{"formula": "polar orthorhombic (Pca21) ZrO2 with Mg on 6.25% of the cation sites and Nb on 12.5% of the cation sites", "case": "stress-free, one quasi-random Zr26Nb4Mg2O64 cell, lowest unconstrained path found for polarization reversal in 32 formula units", "xc": "PBEsol", "remark": "not checked against measurements", "energy barrier for polarization reversal [meV per formula unit]": 28.0}
{"formula": "antipolar orthorhombic (Pbca) ZrO2 with Zn on 3.12% of the cation sites and Mo on 3.12% of the cation sites", "case": "stress-free, one quasi-random Zr30ZnMoO64 cell", "xc": "r2SCAN+rVV10", "remark": "not checked against measurements", "pseudocubic short-axis length [Å]": 5.023, "pseudocubic lattice parameter bpc, with apc ≤ bpc ≤ cpc [Å]": 5.078, "largest of the three pseudocubic cell lengths [Å]": 5.248}
{"formula": "adsorbed SiHCl3 on the Ni-terminated δ-phase Ni2Si(100) slab (lattice parameters b < a < c) with a preadsorbed CH2CHCH2 coverage of 2.9 nm⁻²", "case": "1.05 nm² cell", "xc": "optB88-vdW//rev-vdW-DF2", "remark": "the same calculation in rev-vdW-DF2 missed its lab check on clean surfaces; the layer rearranges into a higher form than its reference, and a lower one may exist; a pose with a barely broken bond is lower; an adsorbed state may be short-lived", "binding energy to the surface (negative if bound) [eV]": -0.74}
{"formula": "Cr atom adsorbed on the surface of a freestanding 1T-PtSe2 monolayer", "xc": "r2SCAN+rVV10", "remark": "the same atoms are lower as another defect; not checked against measurements", "binding energy of the free neutral atom to the sheet (positive if bound) [eV]": 1.96}
{"formula": "Ge(110):H (one H per top Ge atom) after 6.6 nm⁻² of the H is displaced by Br", "case": "removal of one surface atom as GeBr(g), 1.36 nm² cell", "xc": "r2SCAN+rVV10", "remark": "not checked against measurements; an upper bound", "removal energy of the most easily removed site found, with surface species providing any ligands [eV]": 4.03}
{"formula": "interstitial C near the nitrided SiO2/4H-SiC(11-20) interface", "case": "7.3 Å into the 4H-SiC from interface 2, bonded to 1 C + 2 Si at charge +2, bonded to 1 C + 3 Si at charge -2", "xc": "HSE06", "remark": "one site in one model; this method missed its lab check", "C-13 A_iso for the atom with the most unpaired spin in the 0 charge state [MHz]": 17.6}
{"formula": "clean AlN(10-10)", "case": "ordered monolayer of the alcohol C12H26O (R-OH → RO* + H*, R = dodecyl, H* on a surface anion), 4.32 molecules per nm², 2 per cell", "xc": "rev-vdW-DF2", "remark": "this kind of calculation missed its lab check", "z_max(molecules) − z_max(uncoated surface), excluding H atoms [Å]": 12.7}
{"formula": "Se-substitutional Si in freestanding ML GaSe", "xc": "HSE06", "remark": "a lower bound, as the guest's own compounds aren't counted; not checked against measurements", "energy of formation when neutral, gallium-rich, taking silicon from its diamond-structure crystal [eV]": 1.54, "energy of formation when neutral, selenium-rich, taking silicon from its diamond-structure crystal [eV]": 2.96}
{"formula": "amorphous In-Zn oxide (In:Zn = 5:1)", "case": "O atom (bonded to 2 In and 2 Zn; 3.31 Å from the defect) at an O vacancy (charge 0; the missing O was bonded to 2 In and 2 Zn; nearest metals In at 1.6 Å, Zn at 1.9 Å, In at 2.2 Å, Zn at 2.7 Å and In at 3.8 Å)", "xc": "r2SCAN", "remark": "not checked against measurements; a learned potential made the glass; it may ionize in a larger cell; with the core hole its sign may differ", "initial-state contribution to the O 1s binding energy shift from the average over O atoms in the defect-free film [eV]": 0.04, "defect-induced initial-state shift in the O 1s binding energy of the same atom [eV]": 0.08}
{"formula": "lone Sn adatom at a square-microfaceted A step on Hf(0001)", "xc": "r2SCAN+rVV10", "remark": "this method missed its lab check on metal adatoms; the program warned about an electronic state; the slab's magnetism may be an artefact", "adsorption energy at the step foot, relative to the free atom (negative = bound) [eV]": -5.098}
{"formula": "gas-phase protolysis MoH2(EtCp)2 + HCl → MoH(EtCp)2Cl + H2", "xc": "PBE0-D3(BJ)//ωB97X-D3(BJ)", "remark": "the same calculation in ωB97M-V missed its lab check on activation energies", "enthalpy of the singlet transition state relative to the separated reactants at 298 K [kJ/mol]": 102.7}
{"formula": "unsupported 6-cation-layer Hf0.5Zr0.5O2 (-111) slab cleaved from the monoclinic P21/c phase", "case": "Hf and Zr in alternate planes, with 2 H2O taken up on each face, doped with 2 Y for Hf and 1 O vacancy per 44 Å² cell, dopants in the outermost cation layer at the face with the higher vacuum level before doping", "xc": "LDA on r2SCAN+rVV10 geometries", "remark": "not checked against measurements", "solution energy with chemical potentials set by bixbyite-type Y2O3 and m-HfO2 [eV per Y]": -0.226}
{"formula": "SiO2(101) (α-cristobalite, 4.9 single silanols/nm²)", "case": "reaction O-AlMe2* + H2O2 → O-AlMe(OOH)* + CH4 (co-reactant's ligand exchange; following O-H* + AlMe3 → O-AlMe2* + CH4; the grafted Al is bonded to one O and one OH of the surface), 1.63 nm² cell", "xc": "RPBE//r2SCAN+rVV10", "remark": "not checked against measurements", "adsorption energy E_ads of the reactant (negative = exothermic) [eV]": -0.33, "energy of reaction ΔEr (reactants and products both separated) [eV]": -1.41, "E_rxn at the preferred site among those considered (non-interacting reactants to non-interacting products) [eV]": -1.61, "energy of the adsorbed products relative to the separated reactants, prior to desorption [eV]": -0.94}
{"formula": "acid hydrolysis of the Ge–O bond in Ge(OH)3-OSiH3 (a cluster model of SiGe oxide) with aqueous H3O⁺", "case": "1 further explicit water, etchant at 1 mol/L, associative path", "xc": "ωB97M-V/SMD//B3LYP-D4", "remark": "this method missed its lab check; with so few waters the barrier may be far off", "gas-phase electronic energy component of the Gibbs free energy of activation at 25 °C [kJ/mol]": -92.0, "continuum solvation component of the Gibbs free energy barrier at 25 °C [kJ/mol]": 78.0, "contribution of the zero-point energy change to the free energy of activation at 25 °C [kJ/mol]": 21.0, "thermal enthalpy contribution to ΔG‡ at 25 °C [kJ/mol]": -2.6, "−TΔS‡ at 25 °C [kJ/mol]": 53.5}
{"formula": "gas-phase protolysis NiCp2 + HBr → NiCpBr + CpH", "xc": "ωB97X-D3(BJ)", "triplet-path activation entropy from the free reactants (298 K, 1 bar) [J/(mol K)]": -131.4, "zero-point energy contribution to the activation enthalpy relative to the separated reactants on the triplet pathway [kJ/mol]": 1.4}
{"formula": "protonolysis reaction Sn(CH3)Cl3(g) + HCl(g) → SnCl4(g) + CH4(g)", "xc": "transition-state theory with Eckart tunneling on ωB97M-V//ωB97X-D3(BJ)", "remark": "this method missed its lab check on rates", "high-pressure-limit log₁₀(reaction efficiency per collision) at 100 °C": -24.8, "high-pressure-limit log₁₀(reaction efficiency per collision) at 200 °C": -20.5, "high-pressure-limit log₁₀(reaction efficiency per collision) at 300 °C": -17.7, "high-pressure-limit log₁₀(reaction efficiency per collision) at 400 °C": -15.7}